Computed values

- a free-standing (011) film of 8 cation layers cut from polar orthorhombic (Pca21) Hf0.5Zr0.5O2, polar axis c, Hf and Zr in alternate planes, 1×2 cell, with 3 × (F⁻ added on the positive face and O replaced by F on the negative face) per 75 Å² cell: r2SCAN+rVV10 (remark: not checked against measurements; it may have no barrier to the lower form; only metastable) difference in vacuum energy level, positively poled face minus negatively poled face -0.01 eV